{"compound": "amorphous 2:1:1 indium-gallium-zinc oxide", "system": "In atom (bonded to 5 O; to 6 O without the defect; 2.52 Å from the defect) at an O vacancy (charge +2; the missing O was bonded to 4 In; nearest metals In at 2.1 Å, In at 2.5 Å, In at 2.6 Å, In at 2.7 Å and Zn at 3.6 Å)", "method": "r2SCAN", "remark": "such values missed their lab check, which had only other elements; a learned potential made the glass", "quadrupole coupling C_Q of ¹¹⁵In [MHz]": 323, "field-gradient asymmetry η": 0.30}
{"compound": "IrAl", "space_group": "Pm-3m", "method": "PBEsol + non-self-consistent spin-orbit coupling on rescaled r2SCAN geometries", "remark": "not checked against measurements", "bulk ballistic conductance per area at 300 K (along [1-21]) [×10¹⁵ S/m²]": 0.311}
{"compound": "transformation of HF plus Si(GeH3)2(OSiH3)2 into SiF(GeH3)(OSiH3)2 plus GeH4 under aqueous conditions", "system": "undissociated molecules at 1 mol/L in pure water, no explicit solvent", "method": "r2SCAN-D4/SMD//B3LYP-D4", "remark": "checked against only a few measurements; the continuum hydrates HF too weakly", "Gibbs energy of reaction at 25 °C [kJ/mol]": -143.9}
{"compound": "MoSi2 (moly disilicide)", "space_group": "I4/mmm", "system": "freestanding 0.78 nm (001) film, 6 atomic layers, both faces Si-terminated and cut 1.29 Å above the next Mo layer, with 9.7 Cl atoms/nm² adsorbed in an ordered layer on the top face", "method": "r2SCAN", "height of Cl above the film's highest atom [Å]": 2.04, "shortest distance from adsorbed Cl to Si [Å]": 2.04}
{"compound": "amorphous Ta2O5 film surface with an areal OH density of 4.7/nm²", "system": "reaction O-H* + Mo(C6H6)2 → O-Mo(C6H6)(C6H6·H)*, 1.27 nm² cell", "method": "rev-vdW-DF2//r2SCAN+rVV10", "remark": "r2SCAN+rVV10 missed its lab check on barriers; a lower path may exist; one patch of a glass that a learned potential made; the slab has a lower form", "activation barrier (from the adsorbed state) [eV]": 1.10}
{"compound": "reaction Mo(C6H6)2* + O* → Mo(C6H6)* + cyclo[CH(O)CHCHCHCHCH]* on Mo(110) precovered with 9.1 O per nm²", "system": "1.75 nm² cell", "method": "rev-vdW-DF2", "remark": "this method missed its lab check on clean surfaces' barriers; the barrier may be far too high, as the path may not begin at the reactant's lowest pose; a lower path, on which other bonds change too, may exist; the clean surface's value is doubtful; DFT didn't follow the whole path; the clean surface's cell may differ in width; it binds differently on the clean surface", "energy of the transition state less that on the clean surface, both relative to the gas [eV]": 1.02}
{"compound": "Ru(0001) (clean surface)", "system": "reaction AlMe3 → AlMe2* + Me* (AlMe3 = trimethylaluminium) at a full inhibitor layer of (dimethylamino)trimethylsilane (bound by SiMe3(NMe2) → SiC5H14N* + ½ H2; 1.9 per nm²), 1.57 nm² cell, gas at 10 Pa", "method": "transition-state theory on optB88-vdW//r2SCAN+rVV10", "remark": "not checked against measurements; from a constrained structure, not a true saddle; other bonds change too; the inhibitors move aside, over an unknown barrier; the top may be a constrained point on the way into the layer; with estimated vibrations", "Arrhenius activation energy of the reaction from the adsorbed state (250 °C) [eV]": 0.36, "log10 of the rate constant of the reaction from the adsorbed state in s⁻¹ (250 °C)": 10.0, "log10 of the reverse rate constant in s⁻¹ (250 °C)": 3.9, "log10 of the forward rate per site in s⁻¹, ignoring the reverse reaction (250 °C)": 3.8}
{"compound": "isolated neutral Kr–Pd atom pair", "system": "lowest electronic state found, classical scattering by the repulsive part of the potential, by centre-of-mass energy", "method": "scalar-relativistic CCSD(T)", "remark": "not checked against measurements", "momentum-transfer cross section (at 100 eV) [Å²]": 4.63, "momentum-transfer cross section (at 300 eV) [Å²]": 3.00, "momentum-transfer cross section (at 1000 eV) [Å²]": 1.69, "momentum-transfer cross section (at 3000 eV) [Å²]": 0.881}
{"compound": "the gas-phase dissociative ionization e⁻ + V(O)H3 → V(O)H2⁺ (rearranged) + H + 2 e⁻", "method": "B2GP-PLYP-D3(BJ)//ωB97X-D3(BJ)", "remark": "not checked against measurements", "thermochemical threshold energy at 0 K [eV]": 9.68}
{"compound": "low-density amorphous InGaZnO4 (5.53 g/cm³)", "system": "O atom (neighbours Ga at 1.88 Å (which has 4 O), Ga at 1.89 Å (5 O), Ga at 1.93 Å (5 O)), defect-free, quenched sample 7", "method": "r2SCAN", "remark": "not checked against measurements; a learned potential made the glass", "initial-state O 1s binding-energy shift (relative to its element's mean in the defect-free film) [eV]": 0.17}
{"compound": "α-AlF3(11-20)", "system": "reaction Al* + 3 F* + HCl(g) → Al vacancy + AlF2Cl(g) + HF(g) at a top Al atom (originally bonded to 5 F), 1.39 nm² cell", "method": "HSE06-D3(BJ)//r2SCAN+rVV10", "remark": "r2SCAN+rVV10 missed its lab check on which materials etch", "overall reaction energy per atom removed [eV]": 4.06}
{"compound": "near-interface oxygen vacancy in a-ZrO2/a-Al2O3", "system": "0.6 Å into the amorphous ZrO2 from interface 2, at a site bonded to 1 Al + 3 Zr, Fermi level at the VBM of amorphous ZrO2, against O2 molecules", "method": "r2SCAN", "remark": "one site in one model; a nearby site is lower; a lower state of another sort isn't counted; a lower structure may be missing; not checked against measurements", "formation energy (charge +2) [eV]": 0.72}